Crystal & Symmetry & System & Functional & Remark & Calculated energy gap [eV] & measured \\
\hline
Rb$_{4}$KNaAs$_{2}$ & P$\bar{6}$m2, no. 187 & cell parameters taken from Rb$_{4}$KNaSb$_{2}$ & PBEsol & - & 0.0 & - \\
B2AsBi & R3m & +1% uniaxial strain along [11-20] & HSE06 & - & 0.7 & - \\
LiKSO$_{4}$ & I$\bar{4}$, no. 82 & - & HSE06 & - & 7.1 & - \\
CaS$_{2}$C$_{2}$O$_{6}$F$_{6}$ & R$\bar{3}$, no. 148 & +2.4% (0001) biaxial strain, out-of-plane dimension fixed & r2SCAN+D3(BJ) & - & 7.4 & - \\
Hg$_{2}$SnSiP$_{4}$ & Fmm2, no. 42 & - & CAM-B3LYP & - & 3.1 & - \\
GeSc$_{2}$S$_{2}$Te$_{2}$ & Pmm2, no. 25 & at a pressure of 0.5 GPa & r²SCAN & - & 0.0 & - \\
hexagonal BCaCuPt3 & P6/mmm, #191 & in the unit cell of CaNi3CuB & r²SCAN & - & 0.0 & - \\
Na$_{4}$WO$_{5}$ & I4, no. 79 & - & HSE06 & - & 5.3 & - \\
WAl8 & I4/mmm & - & HSEsol & - & 0.0 & - \\
Ru$_{3}$PtGa$_{4}$ & R$\bar{3}$m, no. 166 & - & LDA & - & 0.0 & - \\
Co$_{6}$Pd$_{2}$Sn$_{3}$Sb & Pmm2, no. 25 & - & HSE06 & - & 0.0 & - \\
K$_{3}$Zn$_{2}$F$_{7}$ & I4/mmm, no. 139 & - & evGW@r2SCAN & - & 9.8 & - \\
Li$_{7}$Au$_{2}$ & P$\bar{3}$1m, no. 162 & - & BEEF-vdW & - & 0.0 & - \\
CaPtO3 & P6322 & - & r²SCAN & - & 2.4 & - \\
orthorhombic-I HfO$_{2}$ & - & uniaxial strain ∥ [100]: -1% & HSE06 & - & 6.0 & HfO2 (phase not stated): band gap 6.0 eV (gate dielectric) \\
HoSCl & Pmmn, no. 59 & uniaxial strain ∥ [001]: -0.75% & rev-vdW-DF2 & doubtful: the run may have ended in a false, metastable or unconverged electronic or spin state & 0.0 & - \\